Q: What does DFT (LDA) give for cubic Al12Re (Im-3)?
A: The density of electronic states g(E) within roughly 0.4 eV on either side of the Fermi level is 0.251 states/eV per atom.

Q: What does DFT-r2SCAN give for triclinic WLiNa3O5 (P-1)?
A: The atomic volume is 11.3 Å³ per atom.

Q: What does DFT-r2SCAN give for neutral interstitial La in orthorhombic Ir3AgLa2Ge4 (C222) (30-atom host supercell)?
A: The greatest distance moved by any host atom is 2.284 angstrom.

Q: What does r2SCAN+D3(BJ) give for Sb substituting for Se (site 1 of 2) in Sn3S4Se2 (P3m1) (1 in 14)?
A: The substitutional energy is 2.17 eV.